| Compound | Space group | System | Method | Remark | Result |
|---|---|---|---|---|---|
| low-density amorphous InGaZnO4 (5.53 g/cm³) | - | In atom (bonded to 5 O; to 6 O without the defect; 2.58 Å from the defect) at interstitial H (charge -1; as a hydroxyl; nearest metals Zn at 2.3 Å, In at 2.6 Å, Zn at 2.9 Å, In at 2.9 Å and Ga at 2.9 Å) | LAK on r2SCAN geometries | such values missed their lab check, which had only other elements; a learned potential made the glass; metals trap two of the electrons, and in HSE06 such forms are almost never as stable as charge +1 | quadrupole coupling C_Q of ¹¹⁵In 141 MHz |
| fluorinated (-111) facet of m-HfO2 (θ_F = 18.3 nm⁻²) | - | C atom (bonded to H and 2 O) of intact adsorbed HCOOH, coverage 0.76 per nm² | r2SCAN on r2SCAN+rVV10 geometries | the surface is metastable, as it has a lower form; a bond of the surface opens; less sure, as electrons probably drifted into a level that the hole pulls down | Bader charge of C (with the core hole, counting its charge) 0.60 e; adsorbate's gain of Bader electrons with the core hole (which overstates the charge transfer) 0.18 |
| gas-phase dissociative electron attachment e⁻ + SiH3(iPr) → SiH2(iPr)⁻ + H | - | - | B2GP-PLYP-D3(BJ)//ωB97X-D3(BJ) | not checked against measurements | thermochemical threshold energy at 0 K 2.71 eV |
| gaseous FeH(CO)2 | - | name: dicarbonylhydridoiron | CCSD(T)//ωB97X-D3(BJ) | not checked against measurements | anion vertical detachment energy 2.10 eV |
| gas-phase reaction MoI3 → MoI2 + I | - | - | RPBE//PBE0-D3(BJ) | not checked against measurements | reaction enthalpy at 298 K 242.8 kJ/mol |
| gaseous NbO2(OH)⁺ | - | doublet, cation of: hydroxodioxoniobium | ωB97X-D3(BJ) | - | highest Hirshfeld spin population on one lone O on the central Nb 0.91; Hirshfeld spin population on the hydroxo ligand 0.00 |
| silicon | No. 227 | in tension along [111], other stresses relaxed | PBEsol | not checked against measurements | engineering tensile strain at the peak stress 20 % |
| boron–platinum neutral-atom pair in isolation | - | lowest electronic state found, head-on collision, by centre-of-mass energy | scalar-relativistic MP2 | not checked against measurements | distance of closest approach (at 300 eV) 0.625 Å; distance of closest approach (at 1000 eV) 0.4233 Å; distance of closest approach (at 3000 eV) 0.2774 Å |
| gallium antimonide | No. 216 | Zr on Ga's site at the coherent twin boundary on (111), a rotation twin, charge +1 | r2SCAN | - | Bader charge of Zr (on the site nearest the fault plane) 1.54 e; distance from Zr to its nearest atom (on the site nearest the fault plane) 2.797 Å; Bader charge of Zr (far from the fault) 1.55 e; distance from Zr to its nearest atom (far from the fault) 2.808 Å |
| amorphous SiO2 with 4.1 OH per nm² | - | band of the C-C stretch of CH3 bonded to C (mixed with the wag of CH2 bonded to C and Si; one mode per cell) at the reacting site after the step O-H* + Si(nPr)(OMe)3 → O-Si(nPr)(OMe)2* + MeOH, 1.5 nm² cell | r2SCAN+rVV10 | not checked against measurements; one small patch, and a learned potential made the glass; the product may have lower forms | infrared intensity (per cell, field normal to the surface) 0.3 km/mol |
| β-silicon nitride | - | V_{N} defect, charge -2, spin 1/2, on the N site with 3 Si at a mean 1.74 Å, about Cs symmetry, nucleus: Si with 4 N at 1.70 to 1.75 Å, 3.23 Å from the atom with the most spin | r2SCAN on HSE06 geometries | the isotropic part lacks core polarization | isotropic ²⁹Si hyperfine coupling a -74.5 MHz; axial ²⁹Si hyperfine coupling b (A∥ = a + 2b) -3.20 MHz |
| Fe in place of Ga with additional H near the interface of amorphous SiO2 atop amorphous InGaZnO4 in model 2 | - | 4.1 Å into the amorphous InGaZnO4 from interface 1 | HISS | one site in one model; an unsure charge correction; not checked against measurements | binding energy (positive if bound) relative to a free H atom (Fermi level at the VBM of amorphous InGaZnO4) 6.25 eV |